r²SCAN+rVV10 predicts that Ag2ZnSe2 (space group P-4m2) has a G-modulus of 18 GPa and a modulus of elasticity in tension of 50 GPa.
GGA-PBE gives GdPt9 (space group R-3m) a G-modulus of 46 GPa and a modulus of elasticity in tension of 127 GPa.
r²SCAN predicts that EuTaN2 (space group Fd-3m) has a G-modulus of 141 GPa and a modulus of elasticity in tension of 348 GPa.
GGA-PBE gives TmNi2B2 (space group C2/c) (no spin) a G-modulus of 68 GPa and a modulus of elasticity in tension of 180 GPa.
r²SCAN predicts that HfAl2 (space group Fd-3m) has a G-modulus of 107 GPa and a modulus of elasticity in tension of 250 GPa.
r²SCAN gives WCoB (space group Pnma) a G-modulus of 214 GPa and a modulus of elasticity in tension of 536 GPa.
r²SCAN predicts that Na5Hf2F13 (space group C2/m) has a G-modulus of 24.1 GPa and a modulus of elasticity in tension of 63 GPa.
r²SCAN predicts that ScNi2Si2 (space group I4/mmm) has a G-modulus of 68 GPa and a modulus of elasticity in tension of 178 GPa.
r²SCAN gives WCrSi (space group Cmcm) (no spin) a G-modulus of 140 GPa and a modulus of elasticity in tension of 361 GPa.
r²SCAN+rVV10 predicts that SmAsS (space group Pnma) has a G-modulus of 60 GPa and a modulus of elasticity in tension of 147 GPa.
r²SCAN predicts that CrRh3 (space group P63/mmc) has a G-modulus of 110 GPa and a modulus of elasticity in tension of 284 GPa.
r²SCAN gives BeW3N6 (space group Pm) a G-modulus of 211 GPa and a modulus of elasticity in tension of 522 GPa.